DFT results

crystal & space group & method & result \\
\hline
HoRhZn & Pnma & r2SCAN & mean atoms-in-molecules (AIM) basin volume for Ho 16.0 Å3; mean atoms-in-molecules (AIM) basin volume for Rh 23.3 Å3; mean atoms-in-molecules (AIM) basin volume for Zn 15.5 Å3 \\
hexagonal Hf2CoAs2 & No. 194 & r2SCAN & mean atoms-in-molecules (AIM) basin volume for Hf 13.9 Å3; mean atoms-in-molecules (AIM) basin volume for Co 12.9 Å3; mean atoms-in-molecules (AIM) basin volume for As 22.0 Å3 \\
tetragonal Mo2Ga & No. 139 & r2SCAN & mean atoms-in-molecules (AIM) basin volume for Mo 15.8 Å3; mean atoms-in-molecules (AIM) basin volume for Ga 14.2 Å3 \\
monoclinic C6H16N2O6P2Pb & No. 15 & r2SCAN+rVV10 & mean atoms-in-molecules (AIM) basin volume for N 9.2 Å3; mean atoms-in-molecules (AIM) basin volume for H 5.5 Å3; mean atoms-in-molecules (AIM) basin volume for Pb 24.4 Å3; mean atoms-in-molecules (AIM) basin volume for C 8.6 Å3; mean atoms-in-molecules (AIM) basin volume for P 3.5 Å3; mean atoms-in-molecules (AIM) basin volume for O 17.6 Å3 \\